Within r2SCAN+rVV10, ScRhIn (P-62m, #189) is found to have a magnetic moment per atom of 0.00 Bohr magnetons per atom.
Within r²SCAN, Au9Sn (C2/m, #12) is found to have a magnetic moment per atom of 0.00 Bohr magnetons per atom.
Zr4AlC3 (P63/mmc, #194) was studied in r²SCAN, where its magnetic moment per atom equals 0.00 Bohr magnetons per atom.
URu2Zn (P4/mmm, #123) was studied in PBEsol, where its magnetic moment per atom equals 0.00 Bohr magnetons per atom.
Within r2SCAN+rVV10, Ag2HgSiTe3Se (Cm, #8) is found to have a magnetic moment per atom of 0.00 Bohr magnetons per atom.
Sr8Bi5Cl (I-4) was studied in r2SCAN+rVV10, where its magnetic moment per atom equals 0.00 Bohr magnetons per atom.
Within r²SCAN, CaYO2(O2) (Cm, #8) is found to have a magnetic moment per atom of 0.00 Bohr magnetons per atom.
Nb3Al2C (P4132, #213) was studied in r²SCAN, where its magnetic moment per atom equals 0.00 Bohr magnetons per atom.
Within r2SCAN+U+rVV10, NiGeO3 (C2/c) is found to have a magnetic moment per atom of 0.00 Bohr magnetons per atom.
stannite-type Cu2CdGeTe4 was studied in PBEsol, where its magnetic moment per atom equals 0.00 Bohr magnetons per atom.
Within r2SCAN+rVV10, CoIrSb4C6O6F26 (P1) is found to have a magnetic moment per atom of 0.00 Bohr magnetons per atom.
KCu2S3 (Cmcm, #63) was studied in r²SCAN, where its magnetic moment per atom equals 0.00 Bohr magnetons per atom.